ScTa3V2Fe12 (I-4m2) / r²SCAN / calculated bandgap energy: 0.00 eV
lithium calcium copper telluride (Li3CaCuTe3) (P2_1/m) / HSE / calculated bandgap energy: 2.61 eV
GaAsSe (Pm) / HSE / calculated bandgap energy: 1.63 eV
lanthanum magnesium nitride (La2Mg3N4) (P2_1/m) / r²SCAN / calculated bandgap energy: 1.79 eV
Li4Tc2ON4 (Pmma) / HSE / calculated bandgap energy: 1.05 eV
cobalt titanium nitride (Co5Ti7N6) (P4/mmm) / r²SCAN / calculated bandgap energy: 0.00 eV
BiCrGeO5 (Pbam) / r2SCAN+U+rVV10 / calculated bandgap energy: 1.72 eV
perovskite gadolinium scandate / r²SCAN / calculated bandgap energy: 4.62 eV